DFT (r2SCAN) predicts that As23Cu44Sr7 (Fm-3m, #225) has a wavelength (dip in reflectance) of 690 nm and a reflectance (dip in reflectance) of 38 %. DFT (r2SCAN) gives Ba2Zn3 (Cmce) a wavelength (dip in reflectance) of 520 nm and a reflectance (dip in reflectance) of 54 %. DFT (r2SCAN) predicts that NbZn13 (C2/m, #12) has a wavelength (dip in reflectance) of 520 nm and a reflectance (dip in reflectance) of 60 %. DFT (r2SCAN) predicts that NiSn2 (Cmce, #64) has a wavelength (dip in reflectance) of 430 nm and a reflectance (dip in reflectance) of 56 %. DFT (r2SCAN) predicts that NiPTi (Pnma, #62) has a wavelength (dip in reflectance) of 460 nm and a reflectance (dip in reflectance) of 45 %. r²SCAN+rVV10 predicts that RuS4Ta (Amm2, #38) has a wavelength (dip in reflectance) of 430 nm and a reflectance (dip in reflectance) of 32 %. DFT (r2SCAN) predicts that InN2SbSc4 (P-6m2, #187) has a wavelength (dip in reflectance) of 400 nm and a reflectance (dip in reflectance) of 37 %. DFT (r2SCAN) gives LaN6Zr4 (Cmcm, #63) a wavelength (dip in reflectance) of 740 nm and a reflectance (dip in reflectance) of 11 %.